DFT results

| formula | symmetry | system | functional | remark | result |
|---|---|---|---|---|---|
| reactant complex of the gas-phase oxidative addition RhCp(CO) + CH3CH2I → Rh(C2H5)CpI(CO) | - | calculated as a singlet | r²SCAN-D4//ωB97X-D3(BJ) | not checked against measurements | enthalpy minus the summed enthalpies of the isolated reactants, all at 298 K -131.5 kJ/mol |
| gaseous BCl2(OMe) | - | name: dichloro(methoxy)borane | CCSD(T)//ωB97X-D3(BJ) | not checked against measurements | vertical IP 11.59 eV; adiabatic ionization potential 11.09 eV |
| tetragonal TiAl2 | I41/amd | r²SCAN geometry | HSE06 | - | Fermi velocity averaged over the Fermi surface 5.95 ×10⁵ m/s |
| transition state of the gas-phase ligand metathesis of RhCl3 with Al(C2H5)3 yielding Rh(C2H5)Cl2 and Al(C2H5)2Cl | - | spin multiplicity 1, reaction step 2/2 | ωB97X-D3(BJ) | - | unsigned imaginary frequency νi 146 cm-1; additional inter-reactant Rh–Al bond distance 2.54 Å; Rh-Al MBO (additional reactant–reactant bond) 0.34; d(Rh–C) of the shorter extra bond linking the two reactants 2.36 Å; Mayer BO (Rh-C, shorter additional reactant–reactant bond) 0.39; Rh–C bond length for the longer additional bond between the two reactants 2.62 Å |
| the gas-phase dissociative electron attachment e⁻ + CuHF → CuF + H⁻ | - | - | B2GP-PLYP-D3(BJ)//ωB97X-D3(BJ) | not checked against measurements | 0 K thermochemical limit for the reaction 0.79 eV |
| gaseous BiMe2(tBu) | - | - | PBE0-D3(BJ) | - | dipole moment of the molecule, μ 0.19 D; HOMO energy, E_HOMO -6.23 eV; computed HOMO–LUMO gap 5.98 eV; ZPE correction to the electronic energy 504.8 kJ/mol; standard-state entropy at 298 K 452 J/(mol K); harmonic vibrational frequency of the most intense IR band 3004 cm-1 |
| atomic O adsorbed on Si0.5Ge0.5(100)-(2×1), with one Cl on each dimer atom | - | areal density of adsorbates: 0.82 nm⁻² | r²SCAN+rVV10 | one random arrangement of the alloy; a bond of the surface opens | net Bader charge of the adsorbate -1.69 e; shift in the local vacuum level above the surface upon adsorption 0.00 eV; absolute Hirshfeld spin moment of the adsorbate 0.00 Bohr magnetons |
| RuO4(ads) on clean W(110) | - | molecularly adsorbed at 0.88 per nm² | RPA@PBEsol//r²SCAN+rVV10 | not checked against measurements; the RPA's k-mesh may be too coarse; partly dissociated, with a bond stretched by over 18%; at best metastable, as a reacted form is lower in r2SCAN+rVV10 | E_slab+ads − E_slab − E_ads,free -8.09 eV |
| AsH2(tBu) adsorbed on hydroxylated α-Al2O3(0001), with 15.3 bridging OH per nm² | - | molecularly adsorbed at 0.73 per nm² | RPBE-D3//r²SCAN+rVV10 | not checked against measurements | E_slab+ads − E_slab − E_ads,free -0.53 eV |
| 4-layer WSe2 slab with the stacking sequence AbA BcB AbA BcB | - | stacking written from the bottom layer up, anion sites capitalized, field-effect doping with two symmetric gates, 300 K electronic temperature, no relaxation upon doping | rev-vdW-DF2 | not checked against measurements | fraction of free carriers localised on layer 3 from the bottom at a hole concentration of 1×10¹³ cm⁻² 0.35; fraction of free carriers localised on layer 4 from the bottom at a hole concentration of 1×10¹³ cm⁻² 0.12; fraction of free carriers localised on layer 1 from the bottom at a hole concentration of 0.3×10¹³ cm⁻² 0.11; fraction of free carriers localised on layer 2 from the bottom at a hole concentration of 0.3×10¹³ cm⁻² 0.43; fraction of free carriers localised on layer 3 from the bottom at a hole concentration of 0.3×10¹³ cm⁻² 0.36; fraction of free carriers localised on layer 4 from the bottom at a hole concentration of 0.3×10¹³ cm⁻² 0.10 |
| the aqueous equilibrium [SbF2(OH)4]⁻ + HF ⇌ [SbF3(OH)3]⁻ + H2O | - | - | LC-ωPBE-D3(BJ)/SMD//B3LYP-D4 with no outer waters | not checked against measurements, and ωB97M-V/SMD's mean absolute error on binding constants is 8.1 log units | log_10 K (25 °C) 6.8 |
| aqueous cleavage of the Si-O bond of Si(CH3)-O at a corner of the cage Si4O6, whose other corners bear H (a cluster model of a low-k organosilicate) by OH⁻ | - | 1 M etchant, 3 more waters treated explicitly, associative channel | PBE0-D3(BJ)/SMD//B3LYP-D4 | this method missed its lab check | maximum Gibbs energy rise from the reactants or any minimum to a later transition state at 25 °C 55.3 kJ/mol; log10(k_Eyring/s⁻¹) per bond at 25 °C with 1 mol/L etchant 3.1 |
| clean rutile TiO2(110) surface after O → 2 F exchange at 2.6 O sites per nm² | - | removal of one surface atom as TiF4(g), 1.15 nm² supercell | HSE06//r²SCAN+rVV10 | not checked against measurements; an upper bound; sensitive to the slab's thickness | E_removal (easiest site found, any ligands from the surface) 3.93 eV |
| aqueous cleavage of the Ge-O bond of Ge(OH)3-OSiH3 (a cluster model of SiGe's oxide) by acetic acid | - | 1 M etchant, 3 more waters treated explicitly, associative channel | r²SCAN-D4/SMD//B3LYP-D4 | this method missed its lab check | maximum Gibbs energy rise from the reactants or any minimum to a later transition state at 25 °C 46.0 kJ/mol; log10(k_Eyring/s⁻¹) per bond at 25 °C with 1 mol/L etchant 4.7 |
| bare (0001) face of ruthenium | - | HfCl4 adsorbed on a full inhibitor layer of HCOOH (bound by HCOOH → CHO2* + ½ H2; 7.6 per nm²), less one molecule per cell,, 1.57 nm² supercell, gas pressure 10 Pa | transition-state theory on r²SCAN+rVV10 | not checked against measurements; the inhibitors move aside, over an unknown barrier; with estimated vibrations | log10(equilibrium coverage) of the molecularly adsorbed species at 250 °C, as a fraction of sites and with reactions neglected 0.0 |
| AlH(CH3)2Cl adsorbed on Al/Ir-terminated IrAl(110) | - | - | rev-vdW-DF2 | a bond is so stretched that an adsorbate may be little more than its pieces | shortest Al–Ir bond length between adsorbate and surface 2.56 Å; shortest bond between an Al atom of the adsorbate and an Al atom of the surface 2.91 Å; shortest C–Ir bond length between adsorbate and surface 2.24 Å; shortest Cl–Al bond length between adsorbate and surface 2.53 Å; shortest H–Ir bond length between adsorbate and surface 1.63 Å; longest intra-adsorbate Al-C bond length 2.36 Å |
| oxidation of the Si-Si bond in the silicon cluster model Si(OH)2F-SiH3 by H2O2 in aqueous solution | - | 3 additional explicit water molecules, 1 M etchant, stepwise oxidation | LC-ωPBE-D3(BJ)/SMD//B3LYP-D4 | this method missed its lab check; in ωB97M-V/SMD it lies below a neighboring minimum, so is no barrier from that side | free energy of TS1 (Si–O formation with H transfer) relative to the isolated reactants at 25 °C 47.1 kJ/mol |
| a free-standing (001) film of 6 cation layers cut from polar orthorhombic (Pca21) ZrO2 | - | polar axis c, with 2 HF taken up on each face per 27 Å² cell, faces named by its polarization as cut | r²SCAN+rVV10 | not checked against measurements; the film left that phase as it relaxed, and what it became depends on the search | mean cation–F bond length for 2-coordinate F on the negatively polarized surface 2.16 Å; average partial charge (Bader) of F with cation coordination number 2 at the negative polar surface -0.79 e; mean cation–O bond length for 3-coordinate O on the negatively polarized surface 2.08 Å; average partial charge (Bader) of O with cation coordination number 3 at the negative polar surface -1.29 e; mean distance from OH to its 2 neighboring cations at the surface with negative polarization charge 2.16 Å; ⟨q_Bader⟩ for OH coordinated by 2 cations on the negative polar face -0.65 e |
| Ir(111), with a quarter layer of O in fcc hollows (2×2) | - | O atom (in OH; bonded to H, and to 2 Ir of the surface; donating an H bond to O) of reacted H2O2 (split into 2 × OH (on Ir)), coverage 0.98 per nm² | r²SCAN ΔSCF on r²SCAN+rVV10 geometries | other products may be lower | EB(O 1s) (EF = 0, calibrated to one experimental line) 530.10 eV |
| CHNC* + O* → CNC* + OH* step on the (0001) surface of Co | - | - | r²SCAN+rVV10//rev-vdW-DF2 | not checked against measurements | ΔrE for separately adsorbed species 0.31 eV |
| gas-phase dissociative electron attachment e⁻ + Si(NMe2)(OEt) → Si(NMe2) + OEt⁻ | - | - | ωB97M-V//ωB97X-D3(BJ) | not checked against measurements | 0 K thermochemical limit for the reaction 3.04 eV |
| gaseous Ru(CO)4 | - | 10 Pa in N2 carrier gas at 100 Pa | r²SCAN-D4//PBE0-D3(BJ) | not checked against measurements | log₁₀ of the equilibrium monomer fraction on a formula-unit basis at 100 °C -8.0; log₁₀ of the equilibrium monomer fraction on a formula-unit basis at 200 °C -4.3; log₁₀ of the equilibrium monomer fraction on a formula-unit basis at 300 °C -1.8; log₁₀ of the equilibrium monomer fraction on a formula-unit basis at 400 °C -0.1 |
| cubic diamond (C) | - | aluminum substitutional neighboring an oxygen substitutional (AlC–OC), ground-state structure at each charge state q | HSE06 | - | min eig(Pij), elastic dipole tensor, q = +1, EF − E_VBM = 0 (positive for expansion) 23.2 eV; intermediate principal double-force moment of the defect (elastic dipole, positive = expansive), charge +1, Fermi level at the top of the valence band 34.6 eV; highest elastic dipole principal value for the defect with charge +1, Fermi level at the top of the valence band (expansion positive) 34.6 eV |
| gaseous Zr(OH)2 | - | name: dihydroxozirconium | PBE0-D3(BJ)//ωB97X-D3(BJ) | not checked against measurements | anion vertical electron detachment energy (VEDE) 0.49 eV |